Calculated properties

| Formula | Space group | Functional | Result |
|---|---|---|---|
| HgCdMgSe3 | P3m1 | PBEsol+D3 | directionally averaged hole effective mass (harmonic mean) 0.126 m₀ |
| GaAgBa | P4/nmm | r2SCAN | formation energy per atom -0.31 eV per atom |